Calculated properties

With MS-PBEl, we obtain for a neutral In vacancy in RhPdCuIn (F-43m) (32-atom cell) a density of states within about 0.4 eV of the Fermi level of 0.734 states/eV per atom. Calculations on a neutral Pd antisite on the La site (Pd_La) (next to 12 Si) in PdLa2Si3 (P6/mmm) (24-atom supercell, referenced to the pure elements) with GGA-PBEsol yield a formation energy of 3.63 eV. Calculations on SrInSn4 (Immm) with GGA-PBEsol (remark: without LO-TO splitting) yield a highest zone-center phonon frequency of 133 cm-1. Calculations on a (010)-oriented surface of tribarium tungstate (Ba3WO6) (C2/m) (6.1-Å-thick slab) with HSE12 yield an electron affinity of 1.44 eV.